First-principles data

compound & symmetry & system & functional & remark & result \\
\hline
NbWSnP & Imm2, No. 44 & - & LDA & - & formation energy from the elements -0.2 eV/atom \\
Pt$_{6}$MgAl & Fm$\bar{3}$m, No. 225 & - & mBEEF & - & cell volume per atom 14 Å3/atom \\
Li5Pt & P-62m & - & PBEsol & without LO-TO splitting & highest phonon wavenumber at q = 0 (without LO–TO splitting) 458 cm-1 \\
MgLuNO & P4/mmm, No. 123 & - & PBEsol & - & B$_{0}$ 167 GPa \\
Hf4WCr & P4/mmm & - & HSE06 & - & cell volume per atom 20 Å3/atom \\
Ag$_{8}$Al & I4/mmm, No. 139 & (110)-plane biaxial strain: -1.5% & PBEsol & - & lowest optical-branch frequency at the BZ center (negative for an imaginary mode) 87.91 cm-1 \\
CdZnSi$_{2}$SbP$_{3}$ & P1, No. 1 & - & LDA & - & formation energy from the elements -0.1 eV/atom \\
K$_{2}$ThCu$_{2}$S$_{4}$ & C2/m, No. 12 & - & PBEsol & - & cell volume per atom 22 Å3/atom \\
In$_{3}$GaTe$_{2}$SeS & Cm, No. 8 & [001]–[010] shear strain: +6.75% & HSE06+D3(BJ) & - & calculated E$_{gap}$ 1.1 eV \\
AgSn$_{5}$ & Cmmm, No. 65 & - & HSE06 & doubtful: it relaxed to a cell whose proportions differ from the given one's by over 8% & lowest optical-branch frequency at the BZ center (negative for an imaginary mode) -26.06 cm-1 \\
CaRhNiGe$_{2}$ & I$\bar{4}$m2, No. 119 & - & r2SCAN & - & cell volume per atom 17 Å3/atom \\
Cd$_{5}$S$_{3}$Se$_{2}$ & I$\bar{4}$m2, No. 119 & under uniaxial strain of +2% in the [001] direction & LDA & without LO-TO splitting & highest phonon wavenumber at q = 0 (without LO–TO splitting) 308 cm-1 \\
ScAuC$_{2}$ & Amm2, No. 38 & - & SevenNet-l3i5 (machine-learned potential) & doubtful: it relaxed to a cell whose proportions differ from the given one's by over 8% & formation energy from the elements 0.2 eV/atom \\
Y$_{6}$CrIn$_{2}$N$_{3}$ & C2/m, No. 12 & - & HSE06 & - & formation energy from the elements -1.0 eV/atom \\
K6Hg3O & C2/m & at 2 GPa & PBEsol & - & lowest optical-branch frequency at the BZ center (negative for an imaginary mode) 16.87 cm-1 \\
half-Heusler TiPtGe & F$\bar{4}$3m, No. 216 & (001)-plane biaxial strain: -0.8% & r2SCAN & - & strain energy E$_{s}$ 1.480 meV/atom; direction-averaged in-plane stress σ$_{ip}$ (positive for tension) -1.590 GPa \\